First-principles data

Formula; Space group; Method; Linear dichroism of the Cl K edge [Mb]; Depth of the Cl K edge's first peak under the conduction band by the Bethe-Salpeter equation [eV]
rhombohedral R-13; R3m, No. 160; BSE on r²SCAN; 1.02; 7.0